DFT results

* clean Cu(111) surface, reaction Hf(NMe2)4 → C8H23HfN4* + H* (by C-H scission; Hf(NMe2)4 = tetrakis(dimethylamido)hafnium) at a full inhibitor layer of pyrrole (bound by pyrrole → C4H4N* + ½ H2; 4.0 per nm²), less one molecule per cell,, simulation cell cross-section 1.48 nm²: r²SCAN+rVV10 reacting C-H distance at the transition state 1.77 Å, reacting H-Cu distance at the transition state 1.77 Å, reacting C-Cu distance at the transition state 3.24 Å
* gaseous MoCl2Br3, name: tribromodichloromolybdenum: ωB97M-V without VV10//ωB97X-D3(BJ) (remark: not checked against measurements) mean static electronic polarizability volume α′ 21.6 Å3
* gaseous SiMe2(NHSiMe3), name: dimethyl(trimethylsilylamido)silicon: ωB97X-D3(BJ) Si–C interatomic distance (central atom to ligand) 1.882 Å, Si–N interatomic distance (central atom to ligand) 1.732 Å, C-Si-C angle (at the central atom) 110 degrees, C-Si-N angle (at the central atom) 109 degrees
* perovskite SrTiO3 with 4 Zr for Ti in 8 formula units, one quasi-random cell, stress-free, space group Cc, pseudocubic axes a ≤ b ≤ c: PBEsol on r²SCAN+rVV10 geometries (remark: not checked against measurements) average strontium Born charge along a 2.48 e, mean Born charge of strontium in the b direction 2.56 e, mean Sr Born charge Z* parallel to the c axis 2.56 e, average titanium Born charge along a 6.33 e, mean Born charge of titanium in the b direction 6.05 e, mean Ti Born charge Z* parallel to the c axis 6.05 e